Computed values

We ran HSE06 on r2SCAN geometries on a Ga atom (bonded to 4 O; 2.96 Å from the defect) at an O vacancy holding one H (charge +1; as H on metal; the missing O was bonded to 3 Ga; nearest metals Ga at 1.9 Å, Ga at 2.2 Å, Ga at 2.3 Å, Ga at 3.3 Å and Ga at 3.7 Å) in Ga<sub>2</sub>O<sub>3</sub> (amorphous) (remark: such values missed their lab check; a learned potential made the glass; the sign means little, as η is near 1) and found that its gallium-71 quadrupolar coupling C_Q is -18.1 MHz. We ran binary-encounter-Bethe (BEB) theory on Hartree-Fock orbitals with an ωB97M-V threshold on gaseous FeBr2 (name: iron dibromide) (remark: not checked against measurements; Hartree-Fock's electronic state may differ from DFT's) and found that its k<sub>iz</sub> (Maxwellian, T<sub>e</sub> = 2 eV) is 3.4e-16 m³/s, its k<sub>iz</sub> (Maxwellian, T<sub>e</sub> = 3 eV) is 2.9e-15 m³/s, its k<sub>iz</sub> (Maxwellian, T<sub>e</sub> = 5 eV) is 1.8e-14 m³/s and its k<sub>iz</sub> (Maxwellian, T<sub>e</sub> = 10 eV) is 8.8e-14 m³/s. We ran RPBE on a single Mo adatom at a close-packed step on Mo(110) with 50% Ge in the edge row, at every other site (remark: the same calculation in r2SCAN+rVV10 missed its lab check on metal adatoms; the adatom is metastable, as it's lower once it enters or rearranges the surface; the added element's arrangement is assumed) and found that its E<sub>ad</sub> at the lower side of the step edge (isolated-atom reference, negative = stable) is -4.940 eV. We ran binary-encounter-Bethe (BEB) theory on Hartree-Fock orbitals with an ωB97M-V threshold on gaseous Se(SiH3)2 (name: bis(silyl)selenium) (remark: not checked against measurements) and found that its maximum total EI cross section is 12.8 Å² and its E(σ<sub>max</sub>) for electron-impact ionization is 59 eV. When an In atom (with a share of the trapped electrons; neighbours O at 2.17, 2.30 and 2.51 Å; nearest metal Zn at 3.14 Å; 3.22 Å from the defect) at an O vacancy holding one H (charge -1; as H on metal; the missing O was bonded to 2 In, 1 Ga and 1 Zn; nearest metals Zn at 2.1 Å, Ga at 2.2 Å, In at 2.6 Å, Ga at 3.2 Å and In at 3.2 Å) in low-density amorphous InGaZnO<sub>4</sub> (4.75 g/cm³) is calculated with HSE06 ΔSCF on r2SCAN geometries (remark: not checked against measurements; a learned potential made the glass; it may ionize in a larger cell; metals trap two of the electrons, and in HSE06 such forms are almost never as stable as charge +1; includes a lasting rearrangement of the glass; without the cell's charged background, about 0.2 eV higher per unit of positive charge), the In 3d chemical shift in binding energy, referenced to the average of all In sites in the defect-free film is -1.15 eV. We ran RPBE//rev-vdW-DF2 on CCHCO(ads) → CHC(ads) + CO(ads) on Rh(211) and found that its activation barrier relative to the adsorbed reactant is 0.37 eV. We ran a collision-limit estimate on ωB97M-V//PBE0-D3(BJ) on the gas-phase reaction CoCp(vtms)(CO) → CoCp(vtms) + CO (vtms: vinyltrimethylsilane) (remark: not checked against measurements; the functionals disagree widely; at the collision or kT/h limit) and found that its log10 of an upper bound on the high-pressure rate constant in s⁻¹ at 400 °C is 13.1. When an antiparallel bilayer of H-WTe2 on H-MoTe2 in AbA BaB stacking (site letters run upward, cations lowercase and anions uppercase, layers constrained to equal in-plane lattice constants) is calculated with optB86b-vdW (remark: not checked against measurements; sensitive to the choice of valence shells), the interlayer distance between facing atomic planes is 3.407 Å. When gaseous ZrF⁺ (triplet, cation of: zirconium monofluoride) is calculated with ωB97X-D3(BJ), the zirconium–fluorine distance is 1.828 Å. When the H<sub>2</sub>O + Cl → HCl + OH reaction with all species adsorbed on Ni/Si-terminated NiSi(111) is calculated with r2SCAN+rVV10//rev-vdW-DF2 (remark: not checked against measurements), the ΔE<sub>rxn</sub> (species adsorbed separately) is 0.63 eV. When the recoil ejection of Ge from the surface of clean (100) surface of Si<sub>0.5</sub>Ge<sub>0.5</sub> with a p(2×2) arrangement of buckled dimers (kick 50° from the outward normal at a random open azimuth to the Ge atom, which has 2 Ge-Ge and 1 Ge-Si bonds to the surface and is outermost, 1.22 nm² cell at 0 K) is calculated with r2SCAN+rVV10 on r2SCAN geometries (remark: not checked against measurements), the frozen-geometry removal energy E<sub>rem</sub> of neutral Ge is 5.62 eV. We ran transition-state theory on ωB97M-V//PBE0-D3(BJ) on the gas-phase reaction Mg(OtBu)2 + NH3 → Mg(NH2)(OtBu) + tBuOH (remark: not checked against measurements; the saddle lies below the separated products; the reactants first form a complex; the barrier from the reactants' complex may be much higher) and found that its log10 of the pseudo-first-order rate coefficient (s⁻¹) at 200 °C under 100 Pa of the co-reactant is 2.0, its log10 of the pseudo-first-order rate coefficient (s⁻¹) at 300 °C under 100 Pa of the co-reactant is 3.1 and its log10 of the pseudo-first-order rate coefficient (s⁻¹) at 400 °C under 100 Pa of the co-reactant is 4.0. When the band of the bend of CH bonded to C and Si (the lower in wavenumber of 2 such; one mode per cell) at the reacting site after the step C2H2(g) → C2H2* (at the two atoms of one dimer (bare Si and bare Si)) on otherwise H-covered 3C-SiC(001)-2×1 (simulation cell of 1.5 nm²) is calculated with rev-vdW-DF2 (remark: the product may have lower forms), the harm. freq. is 710 cm-1. We ran rev-vdW-DF2 on SiH3Br adsorbed on Si-terminated NbSi2(10-12) (remark: this method missed its lab check on binding energies) and found that its Gibbs adsorption energy within the harmonic approximation at 200 °C and 10 Pa is 0.22 eV, its Gibbs adsorption energy within the harmonic approximation at 300 °C and 10 Pa is 0.47 eV and its Gibbs adsorption energy within the harmonic approximation at 400 °C and 10 Pa is 0.72 eV. When a Cl atom (in ClHHfO; bonded to Hf) of the adsorbed product of the step (O)2HfCl2* + H2O → (O)2HfCl(OH)* + HCl (earlier: HfCl4 binds at O-H and loses Cl as HCl, then the grafted group loses Cl as HCl to another O-H) on hydroxylated monoclinic HfO2(-111), with 2.3 terminal OH and 2.3 bridging OH per nm² (coverage 0.76 per nm²) is calculated with HSE06 ΔSCF on r2SCAN+rVV10 geometries (remark: not checked against measurements; the product may have lower forms), the Cl 2p3/2 BE shift (reference: Cl attached to Hf in HfCl<sub>4</sub> vapor) is -1.77 eV. When RuO4 adsorbed on a full inhibitor layer of butylphosphonic acid (bound by BuPO3H2 + OH* → PC4H10O3* + H2O; 3.4 per nm²), less one molecule per cell, on non-crystalline SiO<sub>2</sub> with 4.1 surface OH groups per square nanometer (1.45 nm² periodic slab, gas held at 10 Pa) is calculated with transition-state theory on optB88-vdW//r2SCAN+rVV10 (remark: not checked against measurements; one patch of a glass that a learned potential made; the slab has a lower form; with estimated vibrations), the log10(θ) at adsorption-desorption equilibrium for the intact molecule, 250 °C, reactions ignored is -4.7. We ran r²SCAN on the point defect C<sub>Al</sub> in α-aluminum(III) oxide (charge +1, C3 symmetry, atom: the defect's C, with 3 O as neighbours) and found that its largest eigenvalue of the on-site force-constant matrix (all other atoms held fixed) is 67.0 eV/Å², its self-force constant along the middle principal axis with the rest of the lattice frozen is 66.8 eV/Å² and its smallest eigenvalue of the on-site force-constant matrix with all other atoms held fixed is 22.8 eV/Å². We ran harmonic transition-state theory on optB88-vdW//rev-vdW-DF2 on the reaction Ni(CH3N(CH3)CH2C(CH3)O)(dmap)* → Ni(dmap)* + CH3N(CH3)CH2C(CH3)O* on Al/Ni-terminated NiAl(110) (dmap: 1-dimethylamino-2-propoxide) (remark: the same calculation in rev-vdW-DF2 missed its lab check on barriers; close to its periodic image, so may depend on the cell's size; no saddle was found on the path) and found that its log10 k<sub>fwd</sub> (s⁻¹) at 200 °C is 10.5, its log10 k<sub>fwd</sub> (s⁻¹) at 300 °C is 11.1, its log10 k<sub>fwd</sub> (s⁻¹) at 400 °C is 11.6 and its log₁₀(k_−1/s⁻¹), reverse step, per site with θ = 1 for each reacting adsorbate, T = 300 °C is 8.6. We ran scalar-relativistic r2SCAN on an isolated pair of neutral Rh and La atoms (lowest electronic state found, positive if the La end is positive) and found that its dipole moment at R = 1.4 Å is 4.64 D, its dipole moment at R = 1.5 Å is 3.98 D, its dipole moment at R = 1.6 Å is 3.55 D, its dipole moment at R = 1.8 Å is 3.36 D and its dipole moment at R = 2 Å is 3.72 D. We ran r2SCAN+rVV10 + spin-orbit coupling on isolated Hf adatom on an unsupported 1T-PtSe<sub>2</sub> monolayer (remark: depends on the cell's size; the same atoms are lower as another defect; such values missed their lab check) and found that its acceptor level (-1/0) above E<sub>v</sub> is 2.05 eV, its acceptor level (-1/0) below E<sub>c</sub> is -0.66 eV and its ε(0/-1) vs. vacuum is -3.70 eV. We ran rev-vdW-DF2 on CH2C(O)CHCO adsorbed on Ru(0001) (remark: this method missed its lab check) and found that its formation energy referenced to gas-phase CH<sub>4</sub>, H<sub>2</sub>O and H<sub>2</sub> is 3.56 eV. We ran scalar-relativistic LDA on an isolated pair of neutral Ag and Tl atoms (lowest electronic state found, head-on collision, by centre-of-mass energy) (remark: not checked against measurements) and found that its closest-approach distance at 300 eV is 1.012 Å, its closest-approach distance at 1000 eV is 0.758 Å and its closest-approach distance at 3000 eV is 0.557 Å. When the reaction CH3CH2CH2C* → CH2CH2CH2C* + H* on Ir(211) is calculated with rev-vdW-DF2 (remark: not checked against measurements), the ΔE<sub>rxn</sub> (species adsorbed separately) is -0.67 eV. We ran RPBE//rev-vdW-DF2 on CH<sub>3</sub>NH<sub>2</sub>(ads) → CH<sub>2</sub>NH<sub>2</sub>(ads) + H(ads) on Si-terminated PtSi(011) (axes b < a < c) (remark: the barrier may be too low, as DFT didn't follow the whole path; a much lower path may exist) and found that its activation barrier relative to the adsorbed reactant is 1.54 eV and its saddle-point energy with respect to the gaseous reactant is 0.64 eV.